Calculated properties

Calculations on Pd2PtB2 (C2) with r2SCAN+rVV10 (remark: doubtful: it includes the strain energy of another functional's geometry) yield a formation energy referenced to the R-3c phases of Pt3B2 and Pd3B2 of -20.54 meV per atom.